Computed values

Calculations on HgZnSSe (P3m1) with DFT (PBEsol) yield a bulk modulus of 62 GPa.
Calculations on In2GaAlS6 (P-6m2) with DFT (r2SCAN) yield a bulk modulus of 85 GPa.
With MACE-MPA-0 (machine-learned potential), we obtain for Hf2TaC2N (P-3m1) a bulk modulus of 302 GPa.
Calculations on Fe2PtCo (I4/mmm) with PET-OMat-S (machine-learned potential) yield a bulk modulus of 150 GPa.
With GFN1-xTB (tight binding), we obtain for bcc tungsten a bulk modulus of 285 GPa. Experiment gives it a bulk modulus of 311 GPa (bcc, single crystal, 300 K, adiabatic).
With MACE-MPA-0+D3(BJ) (machine-learned potential), we obtain for BaSr2Hf3O9 (P-3m1) a bulk modulus of 168 GPa.
Calculations on Ge2SSe (R3m) with MACE-MPA-0 (machine-learned potential) yield a bulk modulus of 39 GPa.
Calculations on GaBP2 (P-4m2) with DFT (r2SCAN) yield a bulk modulus of 121 GPa.
Calculations on Al2PAs (R3m) with DFT (LDA) yield a bulk modulus of 81 GPa.
Calculations on InGaSe2 (P-6m2) with PBE+D3(BJ) yield a bulk modulus of 29 GPa.
With SevenNet-0 (machine-learned potential), we obtain for Sr3BPO3 (P6_3/mmc) (using the Ba3BPO3 cell parameters) a bulk modulus of 30 GPa.
With PET-OMAD-S (machine-learned potential), we obtain for SnGeSSe (R3m) a bulk modulus of 46 GPa.
Calculations on In2GaAl3N6 (Cm) with MACE-MPA-0 (machine-learned potential) yield a bulk modulus of 161 GPa.
With PET-OMAD-S (machine-learned potential), we obtain for LaPb3 (Pm-3m) a bulk modulus of 45 GPa.
With r²SCAN+rVV10, we obtain for Mn4N (Pm-3m) (remark: doubtful) a bulk modulus of 112 GPa.
With rigid-ion Morse (force field), we obtain for Mg3ZnO4 (Pm-3m) a bulk modulus of 173 GPa.
Calculations on Ca3TaO4 (Pm-3m) with DFT (PBEsol) yield a bulk modulus of 154 GPa.
Calculations on B1 indium(III) nitride with DFT (PBE) yield a bulk modulus of 159 GPa. Experimentally, it has a bulk modulus of 163 GPa (rock-salt, high-pressure phase, zero-pressure value, energy-dispersive XRD).
With MACE-MPA-0 (machine-learned potential), we obtain for PbGe7 (P3m1) a bulk modulus of 61 GPa.
With PET-OMat-S (machine-learned potential), we obtain for Be4PdZn (F-43m) a bulk modulus of 142 GPa.
With MACE-MPA-0 (machine-learned potential), we obtain for FeCo2Ni4Zn (Pmm2) a bulk modulus of 181 GPa.
With SevenNet-0 (machine-learned potential), we obtain for LiPdCu (Imma) a bulk modulus of 101 GPa.
Calculations on VSiC2 (R3m) with PET-MAD-S 1.6 (machine-learned potential) yield a bulk modulus of 220 GPa.
With PET-OMAD-S (machine-learned potential), we obtain for Ti2CdSi (Imma) a bulk modulus of 119 GPa.